First-principles data

With GGA-PBEsol, we obtain for orthorhombic Ag$_2$CrSe$_2$F (#59) (spins alternating (010) planes) a largest on-site spin moment of 2.701 Bohr magnetons and an energy difference ΔE relative to the ferromagnetically initialised solution of 63.00 meV per Cr atom.

Calculations on tetragonal Co$_6$SnO$_8$ (#139) with r²SCAN yield a largest on-site spin moment of 2.530 Bohr magnetons.

Calculations on CaVF5 (Immm) with GGA-PBEsol (remark: not the ground state; doubtful: it relaxed to a cell whose proportions differ from the given one's by over 8%) yield a largest on-site spin moment of 1.436 Bohr magnetons.

Calculations on La2NiVO6 (R-3) with r2SCAN+rVV10 yield a largest on-site spin moment of 1.639 Bohr magnetons.

With PBE0-1/3, we obtain for monoclinic BaLaNiSbO$_6$ (#8) (at 4 GPa) a largest on-site spin moment of 1.771 Bohr magnetons.

With HSE06, we obtain for monoclinic Mn$_2$NbVO$_8$ (#10) a largest on-site spin moment of 3.242 Bohr magnetons.

With HSE06, we obtain for Cr4HfSe8 (P-3m1) a largest on-site spin moment of 3.141 Bohr magnetons.

With SOGGA, we obtain for Ni2V2O7 (C2/c) (on the lattice of Zn2V2O7) a largest on-site spin moment of 1.515 Bohr magnetons.

Calculations on hexagonal Y$_3$CoGaS$_7$ (#173) (spins alternating (0001) planes) with SOGGA yield a largest on-site spin moment of 1.664 Bohr magnetons.

With OFR2, we obtain for tetragonal FeGaO$_4$ (#109) a largest on-site spin moment of 2.112 Bohr magnetons.

Calculations on monoclinic VSn$_3$S$_5$Se$_3$ (#8) with r²SCAN yield a largest on-site spin moment of 1.199 Bohr magnetons.

With HSEsol, we obtain for rhombohedral NaGdSe$_2$ (#166) a largest on-site spin moment of 6.878 Bohr magnetons.